DFT results

| formula | symmetry | case | theory | result |
|---|---|---|---|---|
| ordered HgSe0.2Te0.8 (100) surface | I-4 | film 5.1 angstroms in thickness | HSE06 hybrid DFT | computed band gap 2.51 eV |
| Cu3Au-type VIr3 | - | substitutional Mo impurity at the vanadium site, 1 in every 8 substituted | HSE06 hybrid DFT | density of states within about 0.4 eV of the Fermi level 0.376 states/eV per atom |
| Al2Se3 (aluminium selenide) | P3m1 | neutral Se vacancy (site 2 of 3), supercell size: 45 atoms | r²SCAN+D3(BJ) | mean outward shift of the defect site's first shell of neighbours -0.241 Å; largest shift of a host atom 0.270 Å |
| Rb2PdH4 (100) surface | P4_2/mnm | film 5.8 angstroms in thickness | HISS | computed smallest direct gap 4.575 eV |